Simulation summary

GGA-PBEsol predicts that a Cd5STe4(11-20) slab (space group R3m) (4.5 Å thin film) has a surface energy of 0.2 J/m². r²SCAN gives a Pt4Ag(110) slab (space group C2/m) (7.8 Å thin film) a surface energy of 1.9 J/m².